DFT results

hydroxylated (0001) surface of α-Al₂O₃ at a bridging OH coverage of 15.3 nm⁻², band of the antisymmetric Si-C stretch of CH3 bonded to Si (mixed with the Al-O stretch of OH bonded to two Al; rock of CH3 bonded to Si; 2 modes per cell) at the reacting site before the step O-SiMe3* + ZnEt2 → O-ZnEt* + SiMe3Et (earlier: SiMe3(NMe2) binds at O-H and loses NMe2 as HNMe2), 1.4 nm² cell
functional: DFT-PBEsol
remark: such values missed their lab check in r2SCAN+rVV10
intensity-weighted mean harmonic frequency: 644 cm⁻¹